Crystal	System	Method	Remark	E(pre-reaction complex) − E(surface) − E(gas-phase reactant) [eV]	Overall reaction energy ΔE (isolated reactants → isolated products) [eV]	Relative energy of the adsorbed product state before desorption (separated reactants = 0) [eV]	Desorption energy of the gas-phase product [eV]
α-cristobalite SiO2(101) with 4.9 single silanols per nm²	reaction Ge-O-H* + TiCl4 → Ge-O-TiCl3* + HCl (next cycle's ligand exchange; following O-H* + GeCl4 → O-GeCl3* + HCl and then O-GeCl3* + H2O → O-GeCl2(OH)* + HCl and then O-GeCl2(OH)* + H2O → O-GeCl(OH)2* + HCl and then O-GeCl(OH)2* + H2O → O-Ge(OH)3* + HCl; the grafted Ge is bonded to one O of the surface), 1.63 nm² cell	RPBE//r2SCAN+rVV10	not checked against measurements	0.35	0.33	0.11	0.22